Simulation summary

[B2GP-PLYP-D3(BJ)//ωB97X-D3(BJ)] gas-phase reaction e + FeCl3 → FeCl2 + Cl⁺ + 2e (remark: not checked against measurements): thermochemical reaction threshold ΔE(0 K) = 15.04 eV
[ωB97M-V//ωB97X-D3(BJ)] Mo(PF3)4⁺ + PF3 + 2e⁻ channel in electron ionization of gas-phase Mo(PF3)5 (remark: not checked against measurements): thermochemical reaction threshold ΔE(0 K) = 9.69 eV
[r2SCAN-D4//ωB97X-D3(BJ)] the gas-phase dissociative ionization e⁻ + ZnCl(acac) → Zn(acac)⁺ + Cl + 2 e⁻, acac: acetylacetonato (remark: not checked against measurements): thermochemical reaction threshold ΔE(0 K) = 11.48 eV
[ωB97M-V//ωB97X-D3(BJ)] gas-phase dissociative ionization e⁻ + Ru(Me-amd)2 → Ru(Me-amd) + Me-amd⁺ (rearranged) + 2 e⁻, Me-amd: N,N'-dimethylacetamidinato (remark: not checked against measurements; a ground state's spin is unsure): thermochemical reaction threshold ΔE(0 K) = 12.61 eV